Calculated properties

The reaction F* + aniline → NHPh* + HF on F-terminated amorphous SiO<sub>2</sub> (4.1 F nm⁻²) (10 Pa gas pressure, 1.45 nm² cell) was studied in transition-state theory on r²SCAN+rVV10 (remark: this method missed its lab check on sticking probabilities; one patch of a glass that a learned potential made; the slab has a lower form), where its log10(net TOF / s⁻¹) at 150 °C, without competing reactions equals -9.4, its log10(net TOF / s⁻¹) at 250 °C, without competing reactions equals -7.9, its log10(net TOF / s⁻¹) at 350 °C, without competing reactions equals -6.8 and its log10(net TOF / s⁻¹) at 450 °C, without competing reactions equals -5.9.